{"formula": "α-GaN", "case": "complex formed by a substitutional As impurity at the N site and a substitutional Fe impurity at the Ga site, charge 0, spin 5/2, about C3v symmetry, nucleus: Ga with 3 N at 1.93 to 1.94 Å and 1 As at 2.27 Å, 3.8 Å from the atom with the most spin, mean of 3 alike", "xc": "r²SCAN on HSE06 geometries", "remark": "the isotropic part lacks core polarization; in a test radical the isotropic part was over 25% off the all-electron value", "isotropic hyperfine parameter a(⁶⁹Ga) [MHz]": 7.40, "dipolar hyperfine coupling T(⁶⁹Ga) (A∥ = A_iso + 2T) [MHz]": 1.62}
{"formula": "zinc-blende GaAs", "sg": "F-43m", "case": "B on Ga's site next to a vacancy of As, charge 0, spin 1/2, about Cs symmetry, nucleus: Ga with 4 As at 2.44 to 2.49 Å, 3.9 Å from the atom with the most spin, mean of 2 alike", "xc": "r²SCAN on HSE06 geometries", "remark": "this charge is never the stable one; the isotropic part lacks core polarization; in a test radical the isotropic part was over 25% off the all-electron value", "isotropic hyperfine parameter a(⁶⁹Ga) [MHz]": 62.7, "dipolar hyperfine coupling T(⁶⁹Ga) (A∥ = A_iso + 2T) [MHz]": 1.59}
{"formula": "zinc-blende GaP", "sg": "F-43m", "case": "complex formed by a substitutional Cd impurity at the Ga site and a substitutional O impurity at the P site, charge -1, spin 1/2, about C3v symmetry, nucleus: Ga with 4 P at 2.36 to 2.37 Å, 7.9 Å from the atom with the most spin, mean of 6 alike", "xc": "HSE", "remark": "this charge is never the stable one; probably depends on the cell's size; rough, as it's sensitive to the k-mesh; the isotropic part lacks core polarization", "isotropic hyperfine parameter a(⁶⁹Ga) [MHz]": 40.2, "dipolar hyperfine coupling T(⁶⁹Ga) (A∥ = A_iso + 2T) [MHz]": 0.87}
{"formula": "monoclinic Ga2O3", "case": "complex formed by a substitutional Cl impurity at the O site and a substitutional N impurity at the O site, charge +1, spin 1/2, on the O site with 3 Ga at a mean 1.91 Å and the O site with 3 Ga at a mean 1.87 Å, about C1 symmetry, nucleus: Ga with 4 O at 1.82 to 1.88 Å, 3.4 Å from the atom with the most spin", "xc": "r²SCAN on HSE06 geometries", "remark": "the isotropic part lacks core polarization; in a test radical the isotropic part was over 25% off the all-electron value", "isotropic hyperfine parameter a(⁶⁹Ga) [MHz]": -8.83, "dipolar hyperfine coupling T(⁶⁹Ga) (A∥ = A_iso + 2T) [MHz]": 0.42}